{"compound": "hexagonal Ge3Si", "space_group": "P-6m2", "system": "[0001] axis strained uniaxially by -2%", "method": "LDA", "minimum optical phonon frequency ω_min at the Γ point (imaginary modes negative) [cm-1]": 50.65}
{"compound": "CdI2-type MgBr2", "system": "under biaxial strain of -0.5% in the (0001) plane", "method": "PBE+D3(BJ)", "minimum optical phonon frequency ω_min at the Γ point (imaginary modes negative) [cm-1]": 93.37, "average electronic part of the relative permittivity": 3.444}